We ran MACE-MPA-0 (machine-learned potential) on HfMn2Cu2Zn (space group Imm2, no. 44) and found that its θ_D from elastic constants is 330.7 K.
When Cu2CaGeTe4 (space group I-42m, no. 121) is calculated with GAM, the theoretical bandgap energy is 0.56 eV.
When Ti3Mo2Si2C7 (space group R3m) (-2.25% biaxial strain in the (0001) plane) is calculated with r²SCAN, the perpendicular strain ε_⊥ along the (0001) normal is 1.747 %.
When ordered W0.5Mo0.5Si (space group P21/m, no. 11) is calculated with PBEsol+DMFT, the highest long-lived on-site d-electron moment in the paramagnetic (PM) phase is 0.055 μ_B, the largest instantaneous d-electron local moment is 1.693 μ_B and the quasiparticle mass enhancement is 1.044.
When Be5Pt (space group F-43m, no. 216) is calculated with HSE12, the theoretical bandgap energy is 0.41 eV.
When LaTaO4 (space group Cmc21) (-1% uniaxial strain along [010]) is calculated with HSE06, the theoretical bandgap energy is 4.94 eV.
We ran r2SCAN+D3(BJ) on VSn2S3Se3 (space group R3, no. 146) (+1.2% biaxial strain parallel to (0001)) (remark: without LO-TO splitting) and found that its top zone-centre optical mode is 350 1/cm.
We ran HSE06 on Ta2CrIr (space group P4/mmm) (-2.4% biaxial strain in the (001) plane) and found that its DOS near E_F (about ±0.2 eV) is 0.386 states/eV per atom and its ⟨v_F⟩ is 4.501 10⁵ m/s.